Simulation summary

HISS gives a (010) thin film of Cd$_4$MgSe$_5$ (thickness ≈ 9 Å, indexed as {110} in the underlying cubic cell, Te substituted for the outermost Se) a calculated smallest direct gap of 2.530 eV.
DFT (PBEsol) predicts that Co2Cu2Ag3Al (space group P4mm) (remark: doubtful) has a spin polarisation near the Fermi level of -35.50 %.
DFT (PBEsol) predicts that a (001)-oriented surface of SrBa$_2$S$_3$ (space group Immm, orthorhombic) (13.2 Å thick) has an ionization energy of 3.77 eV.
r2SCAN meta-GGA gives SnLaSe (space group I4/mmm, tetragonal) a lattice constant a of 4.219 Å, a lattice constant c of 19.32 Å, a density of 6.501 g/cm³, a mean distance to the nearest neighbour of 3.034 Å and a shortest distance between two atoms of 2.983 Å.
TM predicts that Ag$_{\mathrm{Pd}}$ in Al$_2$Pd (space group Pnma, orthorhombic) (on 1 of 8 sublattice sites) has a density of states within about 0.4 eV of the Fermi level of 0.251 states/eV per atom.
r²SCAN+rVV10 predicts that a sheet of In2SiS2Se (space group P-1) (1 layer) has a mean distance to the nearest neighbour of 2.394 Å, a height between the outermost atoms of 4.215 Å, a lattice constant a of 6.386 Å and a lattice constant b of 8.355 Å.
rev-vdW-DF2 gives Pb6Te3Se2S (space group Pmm2) a volume of 31.4 Å³/atom.
DFT (PBEsol) gives Be substituting for Ga in InGa2As2Sb (space group I-4m2) (1 in 10) (remark: doubtful) a substitution energy of 0.61 eV.
CAM-B3LYP predicts that Al$_{\mathrm{Ga}}$ (next to 2 As and 2 Bi) in Ga$_4$As$_3$Bi (space group C2, monoclinic) (on 1 of 24 sublattice sites) (remark: doubtful) has a calculated widest gap near the Fermi level of 1.743 eV and a calculated gap between filled and empty levels of 1.743 eV.
SCAN gives a two-dimensional structure of SnKFBr$_2$ (space group P2$_1$/m, monoclinic) (1-layer) (remark: doubtful: it includes the strain energy of another functional's geometry) an energy of formation of -1.84 eV/atom.
DFT (PBEsol) predicts that neutral V$_{\mathrm{C}}$ (site 2 of 2) in NbTaC$_2$ (space group R3m, rhombohedral) (28 atoms/cell) has a density of states within about 0.4 eV of the Fermi level of 0.272 states/eV per atom.
r2SCAN meta-GGA gives a (100)-oriented surface of TiSrN$_2$ (space group P4/nmm, tetragonal) (13.5 Å thick) an ionization energy of 3.55 eV.
HSE06 hybrid DFT predicts that a (101)-oriented surface of Ga$_2$HgPo$_4$ (space group I-42m, tetragonal) (11.0 Å thick) has an ionization energy of 5.14 eV.
PBEsol+DMFT predicts that a (001)-oriented surface of Al$_3$Cr$_2$ (space group P4$_1$32, cubic) (8.1 Å thick) has a largest lasting moment of a d shell in the paramagnet of 2.103 μB and a largest instantaneous moment of a d shell of 2.818 μB.
HISS predicts that a (010)-oriented surface of SnSrS$_2$ (space group P2$_1$/m, monoclinic) (10.4 Å thick) has a calculated band gap of 1.17 eV.
DFT (PBEsol) gives the (010) surface of Ba2PtSi (space group Amm2) (5.0 Å film) a density of states within about 0.2 eV of the Fermi level of 0.702 states/eV per atom.